We ran Tersoff (force field) on GeSi2 (P3m1) (-3% uniaxial strain along [0001]) and found that its lowest optical phonon at the zone centre (negative if imaginary) is 101.1 cm⁻¹.
We ran HSE06@PBE on a sheet of Bi3Ge2SbTe8 (+1.5% biaxial strain in its plane) and found that its calculated smallest direct gap is 1.359 eV.
We ran PET-MAD-S 1.6 (machine-learned potential) on Hf2N4NbZr (Cmmm) and found that its lowest optical phonon at the zone centre (negative if imaginary) is -97.12 cm⁻¹.
We ran LDA on C2N3Nb2W3 (Pm) (+3% biaxial strain in the (010) plane) and found that its volume is 10.8 Å³ per atom.
We ran GGA-PBEsol on AgAlLi2 (F-43m) and found that its density of states within about 0.2 eV of the Fermi level is 0.321 states/eV per atom and its mean Fermi velocity is 9.987 10⁵ m/s.
We ran r²SCAN on B2CLuNi2 (I4/mmm) and found that its volume is 10.4 Å³ per atom.
When SSeZn2 (R3m) is calculated with PBE+D3(BJ), the formation energy is -0.76 eV per atom.
When Heusler Co2FeGe (Fm-3m) is calculated with LDA, the mean Fermi velocity is 2.145 10⁵ m/s and the largest spin moment on one atom is 2.632 μB.
We ran HSE06@PBE on SnSiO4 (C2) (-3% uniaxial strain along [001], other dimensions held) and found that its calculated band gap is 4.67 eV.
We ran GGA-PBEsol on LaYAu2Bi4 (P4mm) and found that its lattice constant a is 4.648 Å, its lattice constant c is 9.661 Å, its density is 11.60 g/cm³, its mean distance to the nearest neighbour is 3.108 Å, its shortest distance from Bi to its first shell of neighbours is 2.950 Å and its longest distance from Bi to its first shell of neighbours is 3.879 Å.
When Pb2S6ScTa (C2/m) is calculated with SevenNet-l3i5 (machine-learned potential), the formation energy is -0.96 eV per atom.
We ran GGA-PBEsol on CoAlO3 (R-3) (remark: doubtful) and found that its hole mass (harmonic mean over directions) is 4.361 m_e.